First-principles data

* gaseous PdH2, name: palladium dihydride: ωB97M-V//ωB97X-D3(BJ) palladium 4d content of the orbital containing the added electron in the relaxed negative ion 37 %, hydrogen 1s content of the orbital containing the added electron in the relaxed negative ion 31 %, palladium 5s content of the orbital containing the added electron in the relaxed negative ion 23 %, residual weight of the relaxed anion's extra-electron orbital after projecting out the occupied free-atom shells 9 %, r.m.s. radius of the attached electron's orbital in the geometry-optimised anion 1.7 Å